First-principles data

antiperovskite Sr3GeO (Pnma), Cl substituting for O (ClO), 1/8 substitution; DFT (r2SCAN); substitution energy: 3.34 eV
LaTa2N4 (Cmcm), neutral Ta vacancy, 42-atom cell; r²SCAN+SOC; density of states within about 0.4 eV of the Fermi level: 0.043 states/eV per atom
Sc-Ru-Ga-Sn compound Sc4Ru2GaSn (R-3m), Al substituting for Ga (AlGa), 1/4 substitution; hybrid DFT (HSE06); substitution energy: 0.19 eV
PbSn3Te2Se2 (Cmmm); WC; bulk modulus: 52 GPa
Zr-Au-Al compound Zr2AuAl2 (P4/mbm), (100) facet, slab thickness = 16.4 Å; DFT (r2SCAN); density of states within about 0.2 eV of the Fermi level: 0.449 states/eV per atom
VMoMnFeAl (R3m), neutral vanadium antisite on the Al site, cell size N_atoms = 35; r²SCAN+rVV10; density of states within about 0.4 eV of the Fermi level: 0.603 states/eV per atom
Mg2PN3 (Cmc21), Au substituting for P, 25% Au; WC; net spin moment of the cell: 1.979 μB; largest spin moment on one atom: 0.455 μB
CoAsO4 (Imma); PET-OMat-S (machine-learned potential); lowest optical phonon at the zone centre (negative if imaginary): 130.3 cm⁻¹
V7Sn (I4/mmm), (100) surface, 10.6 Å film; DFT (LDA); density of states within about 0.2 eV of the Fermi level: 1.400 states/eV per atom
SrAg2GeS4 (Pmn21); TM; theoretical band gap: 1.45 eV; vs expt.: SrAg2GeS4 (tetragonal): band gap 1.73 eV
Cs2SnSb2 (cesium tin antimonide) (C2/c), neutral vacancy on the Sb sublattice (VSb), cell size N_atoms = 30; mTASK; net spin moment of the cell: 1 μB; largest spin moment on one atom: 0.174 μB
LuO2 (lutetium oxide) (C2/m), Ti substituting for Lu (TiLu), 1/8 substitution; SCAN+rVV10 (remark: doubtful: it includes the strain energy of another functional's geometry); substitution energy: 2.19 eV
Mg2CdHgSeTe3 (Pm); PET-MAD-S 1.6 (machine-learned potential); transverse speed of sound in a polycrystal: 1.559 km/s; elastic Debye temperature: 163.2 K
Ti2Si (titanium silicide) (P-62m), (10-10) facet, slab thickness = 11.8 Å; DFT-PBEsol; surface energy: 2.56 J/m²
Ta2Te3 (tantalum telluride), Cl substituting for Te (ClTe) (site 2 of 3) in a sheet, 1/18 substitution; r²SCAN+SOC (remark: doubtful: it includes the strain energy of another functional's geometry); substitution energy: -1.14 eV
YWN3 (yttrium tungsten nitride) (Ama2), (010) facet, slab thickness = 7.2 Å; hybrid DFT (HSE06); surface energy: 1.00 J/m²